Within r²SCAN+rVV10, monoclinic GeH₂Br₂ (dibromogermane) (C2/m, no. 12) is found to have a mean atomic volume of 24 Å³/atom.
cubic NbMn₃Te₄ (P-43m, no. 215) was studied in DFT (r2SCAN), where its mean atomic volume equals 30 Å³/atom.